Compound  Symmetry  Theory  Result
triple perovskite LiBa$_3$Os$_2$O$_9$  -  r2SCAN  electronic DOS at the Fermi energy 0.30 per eV per atom
Y$_3$Cu$_2$Ge$_3$  Cmcm, No. 63  r2SCAN  plasma frequency 2.60 eV; rms electron group velocity at E$_F$ 3.77 ×10⁵ m/s; ρ$_0$ × λ 29.2 ×10⁻¹⁶ Ω m²; minimum plasma frequency 2.56 eV; maximum plasma energy ħω_p 2.63 eV; product of resistivity and electron mean free path along the most favourable axis 28.3 ×10⁻¹⁶ Ω m²